Simulation summary

Task: estimate the DFT-r2SCAN result for Pt3Ge4 in R-3m.
Answer: states at Fermi level with spin-orbit coupling 0.30 per eV per atom

Q: What does DFT-HSE06 give for KDy(SeO4)2 in P-3 (remark: 4f levels left out)?
A: The calculated band gap is 6.05 eV.

Q: What does DFT-r2SCAN give for NdPt5 in P6/mmm?
A: The absorption of a small sphere in water (400 to 700 nm) is 14 μm²/μm³ and the absorption of a small sphere in water (700 to 1350 nm) is 4.0 μm²/μm³.

Q: What does r²SCAN+U give for NaPuCl5 in C2/c?
A: The other spins edge below the valence band top is 0.21 eV and the other spins edge above the conduction band bottom is 1.10 eV.

Q: What does r²SCAN+rVV10 give for AgTeSe2 in P4/mmm?
A: The states at the Fermi level is 0.47 per eV per atom.

Q: What does DFT-r2SCAN give for Ca5Ga2Sn5 in C2/m?
A: The resistivity times mean free path along worst axis is 39.8 ×10⁻¹⁶ Ω m².

Task: estimate the DFT-r2SCAN result for Cu2VO5 in Pnnm.
Answer: mean Bader basin volume (Cu) 9.5 Å³, mean Bader basin volume (V) 7.6 Å³ and mean Bader basin volume (O) 14.3 Å³

Q: What does r²SCAN + SOC give for Rb2Cd2Se2S in C2/m?
A: The valence split off energy is 0.21 eV, the valence spin splitting is 0.00 meV, the valence spin splitting coefficient α is 0.00 eV Å, the conduction spin splitting is 0.00 meV and the conduction spin splitting coefficient α is 0.00 eV Å.

Q: What does r²SCAN+rVV10 give for C16H12Cl2HgN4O2 in P-1?
A: The formation energy is -0.18 eV per atom.

Q: What does r²SCAN+rVV10 give for Cs3NbCl8 in P6_3mc?
A: The gap slope with pressure is -13.0 meV/GPa, the calculated gap slope with log volume is 0.19 eV, the calculated least direct gap slope with log volume is 0.21 eV and the hydrostatic bulk modulus is 14.3 GPa.

Q: What does DFT-r2SCAN give for SrMg2Ga4Al in R-3m?
A: The nearest neighbours (Ga–Al) is 2.62 Å, the nearest neighbours (Mg–Ga) is 2.80 Å and the nearest neighbours (Sr–Ga) is 3.32 Å.

Task: estimate the DFT-r2SCAN result for Rb3PuF6 in P2_1/c.
Answer: site moments (Pu) 4.37 μB

Q: What does DFT-r2SCAN give for YV2Ge2 in I4/mmm?
A: The formation energy is -0.62 eV per atom.

Q: What does DFT-r2SCAN give for CePdCuGe2 in I-4m2?
A: The states at the Fermi level per eV per atom of its element (Ce 5d) is 0.50, the states at the Fermi level per eV per atom of its element (Ce 4f) is 0.98, the states at the Fermi level per eV per atom of its element (Pd 4d) is 0.23, the states at the Fermi level per eV per atom of its element (Cu 3d) is 0.12, the states at the Fermi level per eV per atom of its element (Ge 4s) is 0.035 and the states at the Fermi level per eV per atom of its element (Ge 4p) is 0.30.

Task: estimate the r²SCAN+rVV10 result for Na2LiNp3Se6 in C2/m.
Answer: other spins edge below the valence band top 1.71 eV and other spins edge above the conduction band bottom 0.60 eV

Q: What does DFT-r2SCAN give for Fe2CoGaN in P4/mmm?
A: The nearest neighbours (Fe–N) is 1.88 Å, the nearest neighbours (Co–N) is 1.90 Å and the nearest neighbours (Co–Ga) is 2.66 Å.

Q: What does DFT-r2SCAN give for Ca2Pd4Ga3Ge in P-4m2?
A: The electrons per atom (filled shells, Ge 4s) is 1.5, the band centre from the Fermi level (filled shells, Ge 4s) is -8.75 eV, the electrons per atom (filled shells, Ge 4p) is 3.0 and the band centre from the Fermi level (filled shells, Ge 4p) is -3.22 eV.

Task: estimate the r²SCAN+U+rVV10 result for MnSbO4 in Cmmm.
Answer: hole mass (along b) 1.9 m_e, hole mass (along a) 5.9 m_e and hole mass (along c) 8.3 m_e

Q: What does r²SCAN+rVV10 give for K3NpTi2Se6 in C2/m?
A: The nearest neighbours (Ti–Se) is 2.64 Å, the nearest neighbours (Np–Se) is 2.87 Å and the nearest neighbours (K–Se) is 3.13 Å.

Task: estimate the DFT-r2SCAN result for Sr2Mg5Zn3 in Cmc2_1.
Answer: calculated band gap 0.00 eV

Q: What does r²SCAN+rVV10 give for Cs2Sr2BiSb in P4mm?
A: The formation energy is -0.95 eV per atom.

Task: estimate the DFT-r2SCAN result for CaPtAg in Imma.
Answer: electrons per atom (filled shells, Pt 5d) 9.3, band centre from the Fermi level (filled shells, Pt 5d) -2.92 eV, electrons per atom (filled shells, Ag 4d) 9.8 and band centre from the Fermi level (filled shells, Ag 4d) -5.23 eV

Task: estimate the DFT-r2SCAN result for ScPt6Ga in P4/mmm.
Answer: permittivity at 633 nm (ε1) 7.7 and permittivity at 633 nm (ε2) 29

Task: estimate the DFT-r2SCAN result for Sr2Rh2Sn in C2/c.
Answer: bulk modulus 67 GPa